DFT results

compound, space group, system, theory, remark, conduction band minimum below the vacuum level [eV], measured
trigonal calcium cadmium arsenide (CaCd2As2), "P-3m1, No. 164", "(11-20) surface plane, 6.7 Å slab", PBE, -, 4.2, -
orthorhombic ordered ZnS0.5Se0.5(010) slab, "Pmc2_1, No. 26", 13.7 Å slab, HSE06@PBE, -, 3.8, -
cubic strontium calcium osmium hydride (SrCaOsH6), "F-43m, No. 216", "(110) surface plane, 7.8 Å slab", r2SCAN, -, 2.0, -
rhombohedral Sn2GeSe6, "R-3, No. 148", "two-dimensional (2D) nanosheet, 1L", MS2, -, 5.3, -
rhombohedral PbSnSeTe(11-20) slab, "R3m, No. 160", 6.6 Å slab, r2SCAN, -, 4.0, -
Pb4TeSSe2, P4mm, "(110) surface, 9.2 Å film", r2SCAN, -, 3.7, -
KCl, -, "(110) film, about 11 Å thick, with Rb for the outermost K", PBE, -, 1.3, -
orthorhombic In3PAsSb(100) slab, "Imm2, No. 44", 6.6 Å slab, vdW-DF-cx, -, 4.4, -
ScAlO3, R3c, "(11-20) surface, 7.7 Å film", PBE, -, 2.9, -
rock-salt BaSe, Fm-3m, "(110) surface, 6.9 Å film", SCAN, -, 2.2, "BaSe (cubic, Fm-3m): electron affinity = 0.95 eV (298 K)"
baddeleyite (ZrO2), -, "(001) surface plane, 5.2 Å slab", HSE06@PBE, -, 2.4, ZrO2 (phase not stated): electron affinity = 2.5 eV
marcasite-type FeSe2, Pnnm, "(010) surface, 14.5 Å film", HSE06, doubtful, 4.8, -
half-Heusler NbRuSb(110) slab, "F-43m, No. 216", 8.7 Å slab, HSE06@PBE, -, 3.9, -
NbVO5, Cm, "(010) surface, 3.7 Å film", r2SCAN, -, 4.5, -
monoclinic BiSbSeTe2, "Pm, No. 6", "two-dimensional (2D) nanosheet, 1L", r2SCAN+D3(BJ), doubtful, 4.3, -
C, -, "phosphorus on a lattice site in a sheet, on 1 of 32 sublattice sites", HSE03, -, 4.1, -
B1 AlN(110) slab, -, 8.6 Å slab, SCAN, -, 3.3, "AlN (wurtzite, P63mc): electron affinity = 1.9 eV (298 K)"
orthorhombic perovskite SrZrO3(001) slab, "Pnma, No. 62", 8.6 Å slab, HSE06@PBE, -, 1.7, -
calcium magnesium iodide (CaMg2I6), -, two-dimensional (2D) nanosheet, PBE, -, 2.5, -
rock-salt AgBr(001) slab, "Fm-3m, No. 225", 5.8 Å slab, PBE+D3(BJ), -, 4.4, AgBr (Fm-3m): electron affinity = 3.5 eV (approximate value)
tetragonal Cd3SSe2(100) slab, "I-4m2, No. 119", 4.3 Å slab, revPBE, -, 3.4, -
α-cristobalite SiO2(001) slab, "P4_12_12, No. 92", 8.8 Å slab, PBE+D3(BJ), -, 4.5, SiO2 (phase not stated): electron affinity = 0.9 eV
rhombohedral ordered InSe0.5S0.5, "R3m, No. 160", "two-dimensional (2D) nanosheet, 1L", LDA, doubtful, 4.9, -
hexagonal intermetallic Li3Bi(0001) slab, "P6_3/mmc, No. 194", 12.8 Å slab, PBE, -, 2.3, -